Calculated properties

ZrO₂:Mg (Pca2₁, 3.12% cation-site substitution, 1.56% of O sites vacant for charge balance), Zr₃₁MgO₆₃ SQS (one configuration), (111) film strained biaxially by -2%, collective polarization reversal, anions crossing the cation planes, Pbcm-mediated by HSE06 on r2SCAN+rVV10 geometries → calculated bandgap energy (at the transition state) 5.0 eV
GaN:Gd (16.7 cat%), layered hexagonal structure with the layers fixed flat, 0% biaxial strain relative to the wurtzite phase's (0001) plane, one Ga₄₀Gd₈N₄₈ SQS cell by HSE06 on r2SCAN+rVV10 geometries (remark: this method missed its lab check; 4f levels left out) → calculated bandgap energy (counting any defect levels) 2.8 eV
Ruddlesden-Popper Sr2TiO4 with 2 La for Sr and 2 Al for Ti in 4 formula units, lowest arrangement found, stress-free, space group Pmma by DD-PBE0 on r2SCAN+rVV10 geometries (remark: not checked against measurements) → calculated bandgap energy 5.2 eV
AlN:Sc (41.7 cat%), layered hexagonal structure with the layers fixed flat, 0% biaxial strain relative to the wurtzite phase's (0001) plane, one Al₂₈Sc₂₀N₄₈ SQS cell by DFT (LDA) (remark: the same calculation in HSE06 missed its lab check) → calculated bandgap energy (counting any defect levels) 1.1 eV
monoclinic Hf₀.₅Zr₀.₅O₂, space group P21/c, doped with gallium (6.25% of cation sites) and containing 1.56% compensating oxygen vacancies, in-plane lattice fixed to the polar phase's (001) plane at +3% biaxial strain, most stable orientation of this phase, one Hf₁₅Zr₁₅Ga₂O₆₃ special quasirandom structure by DFT-PBEsol (remark: not checked against measurements) → calculated bandgap energy (counting any defect levels) 3.7 eV
rock-salt AlN with 12.5% Zr substitution and 4.17% compensating cation vacancies (both per cation site), cell and ions relaxed to zero stress, single Al₄₀Zr₆N₄₈ SQS cell by r2SCAN+rVV10 (remark: the same calculation in HSE06 missed its lab check) → calculated bandgap energy (counting any defect levels) 2.4 eV
tin-doped Hf₀.₅Zr₀.₅O₂ in the polar Pca2_1 phase, Sn on 6.25% of cation sites, zero stress, single Hf₁₅Zr₁₅Sn₂O₆₄ SQS, homogeneous polarization switching via Pbcm, O ions crossing the cation planes by HSE06 on r2SCAN+rVV10 geometries → calculated bandgap energy (at the transition state) 5.5 eV
monoclinic (P21/c) HfO2 with Mg on 3.12% of the cation sites and compensating vacancies on 1.56% of the O sites, clamped to the polar phase's (111) plane at -3% biaxial strain, in its own lowest orientation, one quasi-random Hf31MgO63 cell by r2SCAN+rVV10 (remark: not checked against measurements; the monoclinic phase is strongly distorted) → calculated bandgap energy (counting any defect levels) 4.5 eV
parallel-stacked bilayer WS₂ in AbA BcB registry, biaxial strain ε = +4%, site order: bottom to top, uppercase = anion by HSE06 on r2SCAN+rVV10 geometries (remark: not checked against measurements) → calculated bandgap energy 0.9 eV
Zn+Ta co-substituted GaN in the zinc blende structure (cation site fractions: Zn 16.7%, Ta 8.33%), cell and ions relaxed to zero stress, single Ga₃₆Zn₈Ta₄N₄₈ SQS cell by HSE06 on r2SCAN+rVV10 geometries (remark: this method missed its lab check) → calculated bandgap energy (counting any defect levels) 1.9 eV
rutile TiO2 with 1 Al for Ti and 1 interstitial H in 8 formula units, lowest arrangement found, (110) film clamped to the lattice of MoO2, space group P1 by HSE06 on r2SCAN+rVV10 geometries (remark: not checked against measurements) → calculated bandgap energy 3.9 eV
non-polar orthorhombic (Pbcn) Hf0.5Zr0.5O2 with La on 12.5% of the cation sites and F on 6.25% of the anion sites, stress-free, one quasi-random Hf14Zr14La4O60F4 cell by HSE06 on r2SCAN+rVV10 geometries (remark: not checked against measurements) → calculated bandgap energy (counting any defect levels) 5.9 eV
180° DW on (112̄0) in wurtzite-type SiC, IDB in the armchair configuration by r2SCAN+rVV10 (remark: not checked against measurements; small changes of the gap are unreliable) → calculated bandgap energy (of a single domain, on the supercell's k-mesh) 2.6 eV, calculated bandgap energy (with the walls, on the supercell's k-mesh) 2.7 eV, VBM shift relative to a single domain 0.02 eV, conduction band minimum relative to that of a single domain 0.11 eV
layered hexagonal (held flat) GaN with B on 8.33% of the cation sites, clamped to the wurtzite phase's (0001) plane at -1% biaxial strain, one quasi-random Ga44B4N48 cell by HSE06 on r2SCAN+rVV10 geometries (remark: this method missed its lab check) → calculated bandgap energy (counting any defect levels) 3.6 eV
perovskite (BaTiO₃)_8 containing 1 substitutional Ge at Ti positions, space group R3m, zero stress by DD-PBE0 on r2SCAN+rVV10 geometries (remark: not checked against measurements) → calculated bandgap energy 3.8 eV
Ta,N-codoped monoclinic HfO₂ (P21/c) with Ta on 12.5% of cation sites and N on 6.25% of anion sites, cell and ions relaxed to zero stress, single Hf₂₈Ta₄O₆₀N₄ SQS cell by HSE06 on r2SCAN+rVV10 geometries (remark: not checked against measurements) → calculated bandgap energy (counting any defect levels) 4.6 eV
polar orthorhombic (Pca21) ZrO2 with Ce on 6.25% of the cation sites, (111) film at -1% biaxial strain, one quasi-random Zr30Ce2O64 cell by HSE06 on r2SCAN+rVV10 geometries (remark: not checked against measurements) → calculated bandgap energy (counting any defect levels) 4.0 eV
wurtzite AlN co-doped with Mg (25% of cation sites) and Ta (12.5% of cation sites), (0001) film, -1% biaxial strain, one Al₃₀Mg₁₂Ta₆N₄₈ SQS, lowest-barrier unconstrained switching path found, 48 f.u. by HSE06 on r2SCAN+rVV10 geometries → calculated bandgap energy (at the transition state) 2.9 eV
180° DW on (314̄0) in wurtzite-type MgS, IDB* with kinks 3.5 u.c. apart, migration step = shift of the existing kinks, -3% biaxial strain ⊥ c by HSE06 on r2SCAN+rVV10 geometries (remark: not checked against measurements; small changes of the gap are unreliable) → calculated bandgap energy (of a single domain, on the supercell's k-mesh) 4.6 eV, calculated bandgap energy (with the walls, on the supercell's k-mesh) 4.7 eV, VBM shift relative to a single domain -0.02 eV, conduction band minimum relative to that of a single domain 0.04 eV
cubic zinc-blende GaN with 25% of the cations substituted by In, cell and ions relaxed to zero stress, single Ga₃₆In₁₂N₄₈ SQS cell by r2SCAN+rVV10 (remark: the same calculation in HSE06 missed its lab check) → calculated bandgap energy (counting any defect levels) 1.4 eV
tetragonal P42/nmc phase of ZrO₂ with 12.5% Ge on cation sites, the dopants filling neighbouring cation planes one after another, planes normal to the polar phase's b axis, no external stress, supercell composition Zr₂₈Ge₄O₆₄ by DFT-HSE06 (remark: not checked against measurements) → calculated bandgap energy (counting any defect levels) 5.7 eV
P42/nmc ZrO₂ containing 6.25 cation% La, 6.25 cation% Ga and compensating vacancies on 3.12% of O sites, cell and ions relaxed to zero stress, single Zr₂₈La₂Ga₂O₆₂ SQS cell by DFT-HSE06 (remark: not checked against measurements; the tetragonal cell is distorted, and is tetragonal only on average) → calculated bandgap energy (counting any defect levels) 5.6 eV
wurtzite GaN with Zn on 16.7% of the cation sites and Zr on 16.7% of the cation sites, (0001) film at -2% biaxial strain, one quasi-random Ga32Zn8Zr8N48 cell by DFT (LDA) (remark: the same calculation in HSE06 missed its lab check) → calculated bandgap energy (counting any defect levels) 1.5 eV
AlN:Y (16.7 cat%), layered hexagonal structure with the layers fixed flat, 0% biaxial strain relative to the wurtzite phase's (0001) plane, one Al₄₀Y₈N₄₈ SQS cell by DFT-PBEsol (remark: the same calculation in HSE06 missed its lab check) → calculated bandgap energy (counting any defect levels) 2.1 eV